First-principles data

reaction TaHCp2* → TaCp2* + H* on Si-terminated TaSi2(10-12) by optB88-vdW//rev-vdW-DF2 (remark: the same calculation in rev-vdW-DF2 missed its lab check; the barrier may be too low, as DFT didn't follow the whole path; the barrier may be far too high, as the path may not begin at the reactant's lowest pose) → activation barrier from the adsorbed reactant 1.05 eV
gaseous Nb(NMe2)3⁺, doublet, cation of: tris(dimethylamido)niobium by ωB97X-D3(BJ) → zero-point energy 6.770 eV
Si(100)-(2×1), with one F on each dimer atom, etch step (*Si)2(*SiF)CF + HF(g) → (*Si)2CHF + *SiF2 (HF breaking the C-Si dimer bond; C in place of the reacting Si atom), 1.18 nm² cell by r2SCAN+rVV10 (remark: its k-points omit Γ, so the gap may be too wide) → computed gap of the thin slab with its surface states (before the step) 1.37 eV, computed gap of the thin slab with its surface states (after the step, with any gaseous product gone) 1.46 eV
initially clean Al(111) after adsorption of 1.2 Cl atoms per nm², 0.83 nm^2 surface supercell by r2SCAN+rVV10 (remark: this method missed its lab check on level shifts) → work function 4.82 eV, change in work function from the unmodified surface 0.63 eV